| Formula | Space group | Case | Theory | Remark | Substitution energy [eV] |
|---|---|---|---|---|---|
| hexagonal Pt-In compound Pt<sub>3</sub>In<sub>2</sub> | P6<sub>3</sub>/mmc, no. 194 | aluminum atom occupying an indium lattice site (AlIn) (site 1 of 3), on 1 of 16 sublattice sites | mBEEF | doubtful: it includes the strain energy of another functional's geometry | -1.01 |
| orthorhombic copper mercury indium sulfide (CuHg<sub>2</sub>InS<sub>4</sub>) | Pmn2<sub>1</sub>, no. 31 | germanium atom occupying an indium lattice site (GeIn), on 1 of 4 sublattice sites | optB86b-vdW | doubtful: it includes the strain energy of another functional's geometry | 1.35 |
| Mo4S7Te | P3m1 | Fe substituting for Mo (site 4 of 4), 1 in 12 | vdW-DF2 | doubtful: it includes the strain energy of another functional's geometry | 1.52 |
| tetragonal La-Ag-Al compound La<sub>2</sub>AgAl<sub>7</sub> | P4mm, no. 99 | gallium atom occupying an aluminum lattice site (GaAl) (site 4 of 5), on 1 of 28 sublattice sites | hybrid DFT (HSE06) | - | -0.13 |
| Ti5CuSb3 | P63/mcm | Pb substituting for Sb, 1 in 12 | DFT (r2SCAN) | - | 1.16 |
| tetragonal zirconium iridium nickel silicide (Zr<sub>2</sub>IrNi<sub>3</sub>Si<sub>4</sub>) | P-4m2, no. 115 | tantalum atom occupying a zirconium lattice site (TaZr), on 1 of 8 sublattice sites | hybrid DFT (HSE06) | - | 1.93 |
| triclinic NaTCM | P-1, no. 2 | phosphorus atom occupying a nitrogen lattice site (PN) (site 1 of 3), on 1 of 18 sublattice sites | DFT (r2SCAN) | doubtful: the cell isn't fully relaxed | 1.61 |
| tetragonal lead titanium niobium oxide (Pb<sub>2</sub>TiNbO<sub>6</sub>) | P4/mmm, no. 123 | hafnium atom occupying a titanium lattice site (HfTi), on 1 of 4 sublattice sites | TM | doubtful: it includes the strain energy of another functional's geometry | -0.72 |